DFT results

Rh<sub>2</sub>Al<sub>9</sub>(0 0 1) surface in P2<sub>1</sub>/c, No. 14, terminated by half a plane of Rh, with 2 Al beneath / r²SCAN / electron work function: 4.34 eV
arsenopyrite-type RuAsS(1 0 0) surface, S-terminated, with Ru beneath, from the bulk band edges / HSE / IP: 6.62 eV
rhombohedral As<sub>2</sub>Te<sub>3</sub>, As-site vacancy (V<sub>As</sub>), in the growth environment that most promotes this defect / r2SCAN+rVV10 with HSE06 band edges / formation energy E<sub>f</sub> of the defect with charge +1 for a Fermi level at the top of the valence band: 0.22 eV / formation energy E<sub>f</sub> of the defect with charge -3 for a Fermi level at the top of the valence band: 0.70 eV
Te<sub>2</sub>O<sub>3</sub>F<sub>2</sub>(0 1 -1) surface in P-1, No. 2, O-terminated, with TeF beneath, from the bulk band edges / HSE / CBM depth below vacuum: 2.91 eV
layered perovskite BaLa<sub>2</sub>In<sub>2</sub>O<sub>7</sub>(1 0 1) surface, LaO<sub>2</sub>-terminated, with InO beneath, from the bulk band edges / HSE / CBM depth below vacuum: 0.30 eV
CaGaO(BO<sub>3</sub>) in Ccc2, No. 37, Be replacing B (Be<sub>B</sub>) / r2SCAN with HSE06 band edges / ZPL of the conduction-band-to-defect transition (initial charge state 0): 4.19 eV / relaxation energy E<sub>rel</sub> (electron capture, initial charge 0): 2.07 eV / average phonon energy ⟨ħω⟩ for electron trapping at a defect of charge 0: 58 meV / lower bound to the Huang-Rhys S factor for electron capture at a centre in charge state 0: 35.7 / classical NMP barrier (e⁻ capture, initial charge state 0): 0.54 eV / luminescence peak if a centre of charge 0 captures an electron radiatively: 2.11 eV
ordered ZnSe<sub>0.2</sub>S<sub>0.8</sub>(0 0 1) surface in I-4m2, No. 119, terminated by half a plane of Zn, with S, Zn, S, Zn and Se beneath, from the bulk band edges / r²SCAN / CBM depth below vacuum: 3.29 eV
CuAu-ordered Ga<sub>0.5</sub>Al<sub>0.5</sub>N, hole self-trapping / r²SCAN (remark: no self-trapped carrier was found) / stabilisation energy of the self-trapped state: 0.00 eV
Sn<sub>5</sub>Te<sub>7</sub> in P-3m1, No. 164 / r2SCAN+rVV10 / enthalpy of formation: -0.24 eV per atom
BaBiSbO6 in P-31c, Si on Sb's site / r2SCAN with HSE06 band edges (remark: further charges may be stable) / (0/-) CTL above the VBM: 1.93 eV / (0/-) CTL below the CBM: 1.43 eV
tetragonal Heusler Rh<sub>2</sub>FeSn(1 0 1) surface, terminated by half a plane of Fe, with Rh beneath / r²SCAN / electron work function: 3.96 eV
SrCu2Si in R-3m, (10-11) surface, ending in half a plane of Si over Cu / r²SCAN / surface energy per unit area: 1.20 J/m2
orthorhombic GdNiO<sub>3</sub>(1 0 0) surface, terminated by 2 O, with Gd beneath / r²SCAN / surface energy per unit area: 1.45 J/m2
Zr<sub>3</sub>Co<sub>2</sub>CuAl<sub>3</sub>(11-20) surface in P-62m, No. 189, Zr-terminated, with Co<sub>2</sub>Cu beneath and, on the other side, terminated by 2 Zr, with Al beneath / r²SCAN / average surface energy of the two slab faces: 2.27 J/m2 / mean direction-averaged surface stress (tensile positive): 0.6 N/m
RbYTe<sub>2</sub>(0001) surface in P6<sub>3</sub>/mmc, No. 194, terminated by half a plane of Rb, with Te beneath, from the bulk band edges / r2SCAN+rVV10 (remark: The ionisation energy lies outside the usual range, so it may be wrong) / IP: 1.76 eV
Sc(IO<sub>3</sub>)<sub>3</sub> in R-3, No. 148 / r2SCAN+rVV10 / enthalpy of formation: -1.06 eV per atom
Pt<sub>2</sub>ZrGa in Cmcm, No. 63, dilute Ba dopant / r²SCAN (remark: it replaces Zr; with a chemical potential of -1.97 eV for the replaced atom) / solution energy relative to the elemental solute: 1.08 eV
TiNb<sub>3</sub>S<sub>6</sub>(10-10) surface in P6<sub>3</sub>22, No. 182, terminated by half a plane of Nb<sub>2</sub>S<sub>4</sub>, with TiNb<sub>2</sub>S<sub>4</sub> beneath / r²SCAN / surface energy per unit area: 1.59 J/m2
Ca<sub>2</sub>MnGaO<sub>5</sub>(1 1 0) surface in Ima2, No. 46, terminated by half a plane of Mn, with CaO beneath / r²SCAN / average surface energy of the two slab faces: 1.27 J/m2 / mean direction-averaged surface stress (tensile positive): 1.0 N/m
Li4SrP2 in R-3m, interstitial H, in the growth that favours it most / r2SCAN with HSE06 band edges / defect formation energy E^f for a mid-gap Fermi level: 1.26 eV
ordered AgAlTe<sub>1.5</sub>S<sub>0.5</sub>(1 1 -1) surface in C2, No. 5, S-terminated, with AgAlTe beneath, from the bulk band edges / r2SCAN+rVV10 / CBM depth below vacuum: 3.98 eV
K4BeP2 in R-3m, Be vacancy / r2SCAN+rVV10 with HSE06 band edges / photoluminescence linewidth at room temperature for recombination of a valence-band hole with the defect in charge state 0: 0.42 eV
RbFeS<sub>2</sub>(0 1 0) surface in Immm, No. 71, S-terminated, with Rb<sub>2</sub>Fe<sub>2</sub>S<sub>2</sub> beneath / r2SCAN+rVV10 / calculated surface electronic gap: 0.91 eV
β-Ga<sub>2</sub>O<sub>3</sub> in C2/m, No. 12, complex of an interstitial H atom and Sn replacing Ga (H<sub>i</sub>–Sn<sub>Ga</sub>) / HSE / pair binding energy (positive = bound) for Sn<sub>Ga</sub>[+] + H<sub>i</sub>[+] -> (Sn<sub>Ga</sub>-H<sub>i</sub>)[2+]: -0.40 eV / pair binding energy (positive = bound) for Sn<sub>Ga</sub>[+] + H<sub>i</sub>[+] + 2 e⁻ -> (Sn<sub>Ga</sub>-H<sub>i</sub>)[0]: 0.05 eV